Calculated properties

| formula | functional | IQE at J = 1000 A/cm² [%] |
|---|---|---|
| 4 nm layer of Ga19In17N36:Sr | drift-diffusion with HSE06 capture coefficients and radiative matrix elements, and fixed Auger coefficients | 25.9 |
| 10 nm layer of Ga20In16N36:C | drift-diffusion with HSE06 capture coefficients and radiative matrix elements, and fixed Auger coefficients | 38.0 |